DFT results

Crystal; Case; Method; Remark; Result
rock-salt PbSe; substitutional manganese on the lead site (Mn(Pb)); DD-RSH-CAM; -; "shortest Mn–Se separation, defect charge 0 2.76 Å; Mn displacement from the ideal lattice site, charge state 0 0.03 Å"
the reaction SiH3Br* → SiH3* + Br* on Si-terminated HfSi(210) (axes b < c < a); -; harmonic transition-state theory on rev-vdW-DF2; "this method missed its lab check on barriers; it probably has a faster way to split"; "log10 of the forward rate constant in s⁻¹ at 200 °C 7.9; log10 of the forward rate constant in s⁻¹ at 300 °C 8.7; log10 of the forward rate constant in s⁻¹ at 400 °C 9.3; log10 of the site-normalized backward rate constant in s⁻¹ at unit coverages, 300 °C 5.7; log₁₀ of the surface reaction probability per collision from the gas phase at 300 °C 0.0"
fluorinated monoclinic HfO2(-111), with 18.3 F per nm²; "reaction HfCl3* + F* → Hf vacancy + HfFCl3(g) at a top Hf atom (originally bonded to 6 F; already out on the surface, 6.3 Å from its lattice site), in a rebuilt form of the surface, 1.31 nm² cell"; ωB97M-V//r2SCAN+rVV10; "not checked against measurements; the surface has many rebuilt forms, and lower ones may exist; the surface is metastable, as it has a lower form"; desorption energy (E_des) of the etch product 2.47 eV
gas-phase dissociative ionization of ScCl3(py) forming the ScCl2(py)⁺ fragment ion and neutral atomic Cl plus 2 e⁻; py: pyridine; PBE0-D3(BJ)//ωB97X-D3(BJ); not checked against measurements; minimum energy thermochemically required for the reaction at 0 K 10.93 eV